Simulation summary

crystal & symmetry & system & functional & remark & surface energy [J/m²] \\
\hline
PrAgGe & P63mc & (0001) surface & r2SCAN & - & 1.35 \\
Pd$_3$Ge$_2$ & Cmcm & (130)-oriented surface & RPBE & - & 0.68 \\
MgMn5O8 & I-4m2 & (001) surface & r2SCAN & may be polar & 1.08 \\
Ca2Ge7O16 & P-4b2 & (110) surface & r2SCAN & - & 1.15 \\
Ca$_6$MgAg$_2$ & Immm & (101)-oriented surface & r2SCAN & - & 0.59 \\
K$_6$CdTe$_4$ & P6$_3$mc & (0001)-oriented surface & r2SCAN & - & 0.26 \\
BaP$_2$ & P2$_1$/c & (010)-oriented surface & r2SCAN & - & 0.49 \\
BaGa2O4 & P21 & (100) surface & r2SCAN & perhaps lowered by a distortion & 1.16 \\
Sn$_3$Te$_2$Se & P$\bar{3}$m1 & (10$\bar{1}$0)-oriented surface & r2SCAN+rVV10 & - & 0.39 \\
K$_3$Bi$_2$I$_6$Br$_3$ & P$\bar{3}$m1 & (10$\bar{1}$2)-oriented surface & r2SCAN+rVV10 & perhaps lowered by a distortion & 0.15 \\
BaSn$_2$P$_2$ & P4$_2$mc & (110)-oriented surface & r2SCAN+rVV10 & - & 0.61 \\
Zr$_4$ZnSi & P4/mcc & (001)-oriented surface & r2SCAN & - & 1.86 \\
Hg$_2$CdSe$_3$ & Cc & (010)-oriented surface & r2SCAN+rVV10 & - & 0.35 \\
Pd$_7$Te & Fm$\bar{3}$m & (331)-oriented surface & PBEsol & - & 1.53 \\
Cd$_2$Sn$_2$As$_3$P & C2 & (201)-oriented surface & r2SCAN & - & 0.63 \\
Ga$_{16}$WTe$_8$Se$_{31}$ & Cm & (010)-oriented surface & r2SCAN & - & 0.54 \\